Calculated properties

Compound  Symmetry  Method  Reflectance (λ = 450 nm) [%]  Reflectance (λ = 550 nm) [%]  Reflectance (λ = 633 nm) [%]  Reflectance (λ = 650 nm) [%]
Cu5Zn2  C2/c  r2SCAN  61  79  88  89
Mg2Pd8Bi  C2/m  r2SCAN  55  59  62  62
LaMg6Si2  P4/mmm  r2SCAN  65  69  66  65
CaLaAg2  P4/mmm  r2SCAN  48  49  48  49
Mg6ZnBi  Amm2  r2SCAN  82  82  81  81
LaAg5  P6/mmm  r2SCAN  52  57  60  61
YPd3Zn2  P6/mmm  r2SCAN  61  61  58  59
CaCu9Al4  I4/mcm  r2SCAN  55  60  70  72
SrAu5  F-43m  r2SCAN  57  55  61  62
BaScPt  P4/nmm  r2SCAN+rVV10  38  52  54  56
Y4CuAu3  Pmm2  r2SCAN  43  61  63  64
SrInGa  Imm2  r2SCAN  63  62  56  56